First-principles data

r2SCAN+rVV10 gives MgHgCd2S4 (I-42m) a magnetic moment per atom of 0.00 μ_B/atom.

DFT-r2SCAN gives Mg<sub>2</sub>RhSi<sub>2</sub> (C2/m) a magnetic moment per atom of 0.00 μ_B/atom.

DFT-r2SCAN gives CsSbO2 (C2/c) a magnetic moment per atom of 0.00 μ_B/atom.

DFT-r2SCAN gives Ba2SrUO6 (Fm-3m) a magnetic moment per atom of 0.00 μ_B/atom.

DFT-r2SCAN gives Al<sub>2</sub>SeO<sub>6</sub> (P4<sub>2</sub>/mnm) a magnetic moment per atom of 0.00 μ_B/atom.

DFT-HSE06 gives Mg<sub>2</sub>Te<sub>3</sub>O<sub>8</sub> (C2/c) a magnetic moment per atom of 0.00 μ_B/atom.

DFT-r2SCAN gives Rb<sub>2</sub>PtAs<sub>2</sub> (Cmcm) a magnetic moment per atom of 0.00 μ_B/atom.

DFT-HSE06 predicts that Ba<sub>2</sub>Cu(AsO<sub>4</sub>)<sub>2</sub> (C2/m) has a magnetic moment per atom of 0.00 μ_B/atom.

DFT-r2SCAN gives MgNbFe<sub>4</sub> (F-43m) a magnetic moment per atom of 1.19 μ_B/atom.

DFT-r2SCAN predicts that ScPd5 (P6/mmm) has a magnetic moment per atom of 0.00 μ_B/atom.

DFT-r2SCAN predicts that Rh<sub>2</sub>Pt<sub>5</sub> (C2/m) has a magnetic moment per atom of 0.57 μ_B/atom.

DFT-r2SCAN gives Be8MnAl7Si8N24 (P1) (remark: the magnetic order is undecided) a magnetic moment per atom of 0.08 μ_B/atom.

r2SCAN+rVV10 predicts that La<sub>5</sub>SnSe<sub>4</sub> (I4/m) has a magnetic moment per atom of 0.00 μ_B/atom.

DFT-PBEsol predicts that Ni<sub>2</sub>PdTe<sub>4</sub> (Fd-3m) has a magnetic moment per atom of 0.00 μ_B/atom.

DFT-r2SCAN gives Ba4AuSi3 (Pmm2) a magnetic moment per atom of 0.00 μ_B/atom.

DFT-r2SCAN predicts that Tl<sub>2</sub>Hf<sub>5</sub>N<sub>3</sub> (R-3m) has a magnetic moment per atom of 0.00 μ_B/atom.

r2SCAN+rVV10 predicts that BiWO<sub>4</sub> (Cmcm) has a magnetic moment per atom of 0.00 μ_B/atom.

DFT-r2SCAN predicts that SmMn<sub>6</sub>Ge<sub>6</sub> (P6/mmm) (remark: 4f moments left out) has a magnetic moment per atom of 0.00 μ_B/atom.

DFT-r2SCAN gives Sc<sub>6</sub>In<sub>2</sub>O (Fm-3m) a magnetic moment per atom of 0.42 μ_B/atom.

DFT-r2SCAN predicts that BaV<sub>3</sub>O<sub>6</sub> (Immm) (remark: the magnetic order is undecided) has a magnetic moment per atom of 0.40 μ_B/atom.

DFT-r2SCAN predicts that La<sub>2</sub>ReO<sub>5</sub> (I4/m) has a magnetic moment per atom of 0.00 μ_B/atom.

DFT-HSE06 predicts that Zr<sub>4</sub>Cu<sub>2</sub>N (Fd-3m) (remark: the magnetic order is undecided) has a magnetic moment per atom of 0.21 μ_B/atom.

DFT-HSE06 predicts that In<sub>2</sub>SnO<sub>5</sub> (Pnma) has a magnetic moment per atom of 0.00 μ_B/atom.

DFT-HSE06 predicts that Mg<sub>4</sub>PdAl<sub>3</sub>Cr<sub>4</sub>S<sub>16</sub> (P2/m) has a magnetic moment per atom of 0.00 μ_B/atom.

DFT-r2SCAN gives Ni<sub>3</sub>P<sub>2</sub> (C2/m) a magnetic moment per atom of 0.00 μ_B/atom.

r2SCAN+rVV10 gives Y<sub>2</sub>O<sub>2</sub>(O<sub>2</sub>) (C2/m) a magnetic moment per atom of 0.00 μ_B/atom.

r2SCANh predicts that CuHg2InSe4 (Cm) has a magnetic moment per atom of 0.00 μ_B/atom.

DFT-r2SCAN gives YHf<sub>2</sub>B<sub>6</sub> (P6/mmm) a magnetic moment per atom of 0.00 μ_B/atom.

r2SCAN+rVV10 predicts that PrPt<sub>5</sub> (P6/mmm) (remark: 4f moments left out) has a magnetic moment per atom of 0.00 μ_B/atom.

DFT-r2SCAN gives CrFe<sub>4</sub> (Fmmm) a magnetic moment per atom of 1.88 μ_B/atom.

r2SCAN+rVV10 predicts that hafnium dodecaboride (Fm-3m) has a magnetic moment per atom of 0.00 μ_B/atom.

DFT-r2SCAN gives Sm<sub>2</sub>Ir<sub>2</sub>Ge (Immm) (remark: 4f moments left out) a magnetic moment per atom of 0.00 μ_B/atom.